Calculated properties

α-cristobalite SiO₂(101) with single silanols (one OH per surface Si) at 4.9 per nm², reaction O-SiMe2(NMe2)* + H2 → O-SiHMe2* + HNMe2 (co-reactant's ligand exchange; following O-H* + SiMe2(NMe2)2 → O-SiMe2(NMe2)* + HNMe2; the grafted Si is bonded to one O of the surface), 1.63 nm² surface cell by r2SCAN+rVV10 (remark: this method missed its lab check on barriers) -> energy barrier measured from the adsorbed state 2.10 eV, ΔE‡ measured from the infinitely separated reactants 2.03 eV, reverse barrier from the adsorbed products 1.26 eV
Si(100)-(2×1), with one NH2 and one H on each dimer, and every NH2 on the same side of the row, reaction N-H* + MoO2Cl2 → N-MoO2Cl* + HCl (first ligand exchange), 1.18 nm² cell by r2SCAN+rVV10 (remark: this method missed its lab check on barriers) -> energy barrier measured from the adsorbed state 0.51 eV, ΔE‡ measured from the infinitely separated reactants -0.69 eV, reverse activation energy from an intermediate 0.39 eV, overall energy barrier including desorption (largest rise from any state to a later one) 1.18 eV